Formula & Space group & Theory & Result \\
\hline
YSiBO5 & P3121 & r2SCAN meta-GGA & average QTAIM charge of Y 2.35 e; average QTAIM charge of Si 3.32 e; average QTAIM charge of B 2.45 e; average QTAIM charge of O -1.62 e \\
trigonal Ca$_{2}$ClH$_{3}$ & P$\bar{3}$m1 & r2SCAN meta-GGA & average QTAIM charge of Ca 1.50 e; average QTAIM charge of H -0.72 e; average QTAIM charge of Cl -0.85 e \\
orthorhombic FeO$_{5}$ScSr$_{2}$ & Cmc2$_{1}$ & r²SCAN+U & average QTAIM charge of Sr 1.57 e; average QTAIM charge of Fe 1.76 e; average QTAIM charge of Sc 2.06 e; average QTAIM charge of O -1.39 e \\
tetragonal CCoDy & P4$_{2}$/mmc & r2SCAN meta-GGA & average QTAIM charge of Dy 1.71 e; average QTAIM charge of Co -0.06 e; average QTAIM charge of C -1.65 e \\